DFT results

Formula  Symmetry  Functional  H adsorption energy from a machine-learned potential (geometry optimized with that potential, not DFT) [eV]
Mn2In2O7 (211)  Fd-3m, #227  learned potential, on a structure that it relaxed and DFT didn't  -2.66